crystal	space group	case	method	remark	result
Sb substituting for one Si atom at a depth of 5.0 Å in Ni/Si-terminated NiSi(010)	-	axis convention b < a < c	rev-vdW-DF2	-	height of the antimony atom over the uppermost atoms of the pristine surface -4.89 Å; deviation of the antimony atom from the regular lattice position 0.12 Å; nearest Sb–Ni separation 2.43 Å; nearest Sb–Si separation 2.82 Å; partial charge on Sb from Bader analysis 0.41 e; maximum atomic displacement d_max in the host 0.26 Å
the gas-phase ligand exchange Ti(N(CH3)2)3Cp + Al(CH3)3 → Ti(N(CH3)2)2(CH3)Cp + Al(N(CH3)2)(CH3)2	-	-	transition-state theory with Eckart tunneling on PBE0-D3(BJ)//ωB97X-D3(BJ)	not checked against measurements; overstated, as the saddle lies below the reactants	log10 rate constant (cm3 molecule-1 s-1, 100 °C, high-P limit) -18.7; log10 rate constant (cm3 molecule-1 s-1, 200 °C, high-P limit) -18.5; log10 rate constant (cm3 molecule-1 s-1, 300 °C, high-P limit) -18.3; log10 rate constant (cm3 molecule-1 s-1, 400 °C, high-P limit) -18.1
cleavage of the Si–O bond in Si(CH2CH2CF3)(CH3)2-OSiH3 (a model cluster for a silylated oxide or low-k dielectric) by aqueous OH⁻	-	microsolvated by 3 extra waters, 1 mol/L etchant, associative route	PBE0-D3(BJ)/SMD//B3LYP-D4	this method missed its lab check	Gibbs free energy of the reactant complex relative to the separated reactants at 25 °C 34.0 kJ/mol; ΔG‡(TS1) vs. separated reactants (Si–O formation, 25 °C) 77.8 kJ/mol; G(adduct intermediate) − G(separated reactants) at 25 °C 73.1 kJ/mol; Gibbs energy at 25 °C of the second transition state, where the silicon–oxygen bond breaks, referenced to infinitely separated reactants 77.9 kJ/mol; ΔG(separated reactants → product complex) at 25 °C 4.8 kJ/mol
the aqueous cleavage of the Ti-N bond of Ti(OH)3-NHTi(OH)3 (a cluster model of the oxidised surface of a nitride of Ti) by HBr	-	3 further explicit waters, etchant at 1 mol/L, its parts already together, a path on which the metal first binds the new group	ωB97M-V/SMD//B3LYP-D4	this method missed its lab check; rough, as its top isn't a saddle; the metal has fewer neighbors than in many solids, so may react far more easily than its film; the metal may hold too few waters; ωB97M-V's barriers on metals are below measured ones; forms with a further bridge, which can be much lower, were left out	gas-phase electronic contribution to the activation free energy at 25 °C 46.7 kJ/mol; ΔΔG‡_solv (continuum model, 25 °C) -4.1 kJ/mol; zero-point vibrational energy (ZPVE) contribution to the Gibbs energy of activation at 25 °C -8.8 kJ/mol; thermal enthalpy term in the activation free energy at 25 °C 0.8 kJ/mol; −TΔS‡ at 25 °C -2.0 kJ/mol
clean Si(001)-(2×1) surface	-	band of the Si-H stretch of SiH bonded to three Si (one mode per cell) at the reacting site after the step SiHCl3(g) → SiCl3* + H* (at the two atoms of one dimer (bare Si and bare Si)), slab model with a cell area of 2.4 nm²	DFT (PBEsol)	not checked against measurements; the product may have lower forms	I_IR per cell (E ⊥ surface) 6.3 km/mol
bixbyite In2O3	Ia-3	substitutional Hg impurity at the In site (HgIn), 6-fold O-coordinated In site, mean distance 2.19 Å, total magnetic moment 0 μB for q = +1 and 1 μB for q = 0	DD-r2SCAN + one-dimensional multiphonon theory with HSE06 coupling	a lower electronic state was found; the host also self-traps holes; such values missed their lab check badly, and real capture can be far faster	hole-capture cross section of the 0 charge state at room temperature, direct multiphonon process 1.1e-15 cm²
rock-salt MgO	-	complex of a vacancy on the Mg sublattice and a substitutional Al impurity at the Mg site (VMg–AlMg), charge +1, spin 1, about C2v symmetry, nucleus: Mg with 6 O at 2.05 to 2.14 Å, 2.14 Å from the atom with the most spin, mean of 4 alike	DD-PBE0 on HSE06 geometries	the isotropic part lacks core polarization	²⁵Mg Fermi contact term a_iso 1.03 MHz; ²⁵Mg axial hyperfine parameter b (A∥ = a + 2b) -0.12 MHz
bare AlN(10-10)	-	C atom (bonded to 3 C and Ru; one of 2 alike) of intact adsorbed Ru(EtCp)2, coverage 0.59 per nm²	HSE06 ΔSCF on r2SCAN+rVV10 geometries	not checked against measurements; partly dissociated, with a bond stretched by over 18%	core-level C 1s binding-energy shift (relative to C bonded to 3 C and Ru in gaseous Ru(EtCp)2) -0.46 eV
a free-standing (-111) film of 6 cation layers cut from monoclinic (P21/c) HfO2	-	bare, doped with 2 N for O and 1 O vacancy per 44 Å² cell, dopants in the second cation layer	LDA on r2SCAN+rVV10 geometries	the same calculation in r2SCAN+rVV10 missed its lab check; includes a move of the O vacancy to the surface	energy of segregation from the center of the slab (negative if exothermic) -0.521 eV per N
SiO2 on GaN(1-100)	-	N vacancy with added 2 H (charge +3; 0.3 Å into the amorphous SiO2 from the interface; nearest its centre are O at 1.5 Å, Ga at 2.0 Å and H at 2.0 Å) in a stack	PBEsol on HSE06 geometries	atoms' shifts narrowly missed their lab check; one small model of the interface; atoms move off their sites; the passivant doesn't stay bonded at the defect; a lower structure may be missing	initial-state contribution to the defect-induced O 1s binding-energy shift of an atom 4.2 Å from the defect's center 1.07 eV; initial-state contribution to the defect-induced Si 2p binding-energy shift of an atom 4.2 Å from the defect's center 2.12 eV; initial-state contribution to the defect-induced Si 2p binding-energy shift of an atom 4.3 Å from the defect's center 1.40 eV; initial-state contribution to the defect-induced Ga 2p binding-energy shift of an atom 4.4 Å from the defect's center 1.22 eV; initial-state contribution to the defect-induced O 1s binding-energy shift of an atom 4.6 Å from the defect's center 1.58 eV; initial-state contribution to the defect-induced Ga 2p binding-energy shift of an atom 4.7 Å from the defect's center 1.25 eV
clean TiN(100) surface	-	Co atom (in C6H5CoO; bonded to 6 C, and to Ti of the surface) of the adsorbed product of the step CoCp(CO)2 → Co(C5H5)(CO)* + CO*, adsorbed at a surface density of 0.86 × 10¹⁴ per cm²	r2SCAN ΔSCF on r2SCAN+rVV10 geometries	not checked against measurements; the product may have lower forms; less sure for a transition metal in a compound	core-level Co 2p3/2 binding-energy shift (relative to Co bonded to 7 C in gaseous CoCp(CO)2, after adding the adsorbate-free surface's work function) -4.98 eV; initial-state part of the Co 2p3/2 shift (relative to Co bonded to 7 C in gaseous CoCp(CO)2, after adding the adsorbate-free surface's work function) -2.18 eV; final-state (screening) part of the Co 2p3/2 shift (relative to Co bonded to 7 C in gaseous CoCp(CO)2, after adding the adsorbate-free surface's work function) -2.80 eV
clean monoclinic ZrO2(-111)	-	ordered monolayer of the sulfonic acid C6H6O3S (R-SO3H → RSO3* + H*, R = phenyl, H* on a surface anion), 2.25 molecules per square nanometre, with 1 in the computational cell	BEEF-vdW on rev-vdW-DF2 geometries	this kind of calculation missed its lab check; such changes were mostly too negative	change in work function after coating, taken as the vacuum-level step with band bending neglected -0.06 eV